Computed values

Q: What does r2SCAN give for an O atom (bonded to 2 Ga and 1 Zn; 3.92 Å from the defect) at an O vacancy holding one H (charge +1; as H on metal; the missing O was bonded to 2 In and 1 Zn; nearest metals Zn at 2.1 Å, In at 2.1 Å, In at 2.1 Å, Ga at 3.0 Å and Zn at 3.5 Å) in amorphous InGaZnO4 (cooled at 3 K/ps) (remark: not checked against measurements; a learned potential made the glass; without the cell's charged background, about 0.2 eV higher per unit of positive charge; with the core hole its sign may differ)?
A: The initial-state oxygen 1s core-electron binding energy minus its mean value in the film without defects is -0.20 eV and the initial-state chemical shift of the O 1s XPS binding energy from the same atom's defect-free value is 0.14 eV.